{"formula": "RuO adsorbed on Ru(0001) precovered with 23.6 B per nm²", "case": "1.02 nm² cell", "xc": "RPBE//rev-vdW-DF2", "remark": "the same calculation in rev-vdW-DF2 missed its lab check on clean surfaces; the surface itself rearranges; the layer has a lower arrangement that the search missed; the search may have missed a lower arrangement of the layer", "ΔE_f (vs. Ru(s), H2O(g), H2(g)) [eV]": -0.71, "weakening of adsorption relative to the clean surface (positive if weaker) [eV]": -1.91}